| Compound | System | Method | Remark | Result |
|---|---|---|---|---|
| the aqueous cleavage of the Si-N bond of SiF3-N(CH3)2 (a cluster model of SiCN) by water | 3 further explicit waters, in pure water, associative path | ωB97M-V/C-PCM//B3LYP-D4 | this method missed its lab check; in ωB97M-V/SMD it lies below a neighboring minimum, so is no barrier from that side | Gibbs free energy of TS3 (2 H transfers) relative to the separated reactants at 25 °C 33.1 kJ mol⁻¹ |
| HCOOH* decomposition into HCO* and OH* on the Mo(321) surface carrying 1.8 acac groups per nm² | 1.67 nm² cell, acac: acetylacetonate | harmonic transition-state theory on RPBE//rev-vdW-DF2 | the layer has a lower arrangement that the search missed; any barrier to entering the layer is left out | log10 of the probability of reaction per impinging gas molecule at 300 °C, provided the layer does not block it -1.2 |
| alpha-aluminium oxide | vacancy-yttrium pair (Vac(Al)–Y(Al)), charge 0, spin 1/2, about C1 symmetry, nucleus: Al with 6 O at 1.86 to 1.97 Å, part of the defect, 3.64 Å from the atom with the most spin | hybrid DFT (HSE06) | a lower, rearranged state exists; the isotropic part lacks core polarization | ²⁷Al isotropic hyperfine coupling constant -0.47 MHz; b(²⁷Al) = (A∥ − A_iso)/2 0.39 MHz |
| additional cobalt atom in the amorphous Na2Si2O5 matrix | charge q = +2, EF − E_VBM = Eg/2, mean of the per-cell minimum-energy sites | DFT (r2SCAN) | not checked against measurements; a learned potential made the glass | heat of solution relative to bulk Co 1.23 eV; solution energy (atomic Co reference) -3.39 eV |
| B1 magnesia | nickel substituting for magnesium (Ni(Mg)), charge 0, spin 1, about Oh symmetry, nucleus: Ni with 6 O at 2.11 Å, part of the defect and with the most spin | hybrid DFT (HSE06) | - | Voronoi spin population of the atom 1.722 electrons; atomic s spin population ρs (PAW sphere) 0.002 electrons; d-projected spin magnetization within the atom's PAW sphere 1.712 electrons |
| Al2O3 film on the Al0.25Ga0.75N(0001) substrate | O atom (bonded to 3 Al at 1.75 to 1.89 Å; 1.9 Å from the defect's centre; 3.0 Å into the amorphous Al2O3 from the interface at the Ga face (0001) of Al0.25Ga0.75N) at an O vacancy (charge +2; 2.7 Å into the amorphous Al2O3 from the interface at the Ga face (0001) of Al0.25Ga0.75N) in a stack | HSE06 ΔSCF | atoms' shifts narrowly missed their lab check; one small model of the interface; the glass has partly ordered | oxygen 1s binding energy minus its average over the interior of the amorphous Al2O3 lacking the defect 1.27 eV |
| clean Si(001)-(2×1) | reaction SiH2Br2(g) → SiH2Br* + Br* (dissociative adsorption; the two halves go to the two atoms of one dimer) at whichever two nearby dimer atoms give the lowest path (bare Si and bare Si), in-plane supercell area 2.36 nm² | transition-state theory on HSE06-D3(BJ)//r2SCAN+rVV10 | r2SCAN+rVV10 missed its lab check on barriers | lg(k/s⁻¹), adsorbed state → TS, at 1000 °C 11.5 |
| Ag diffusion along the coincidence interface of Cu(111) with Ta-terminated trigonal Ta2N(0001) | matched at 13:9 surface cells, rotated by 13.9°, Ta2N strained by -1.2% and -1.2% | RPBE | the same calculation in r2SCAN missed its lab check; an idealized interface | relative energy of substitutional Ag, referenced to the most stable Ag state there 0.00 eV; energy difference between the substitutional Ag–vacancy pair on Cu sites and the most stable state of Ag there 0.32 eV |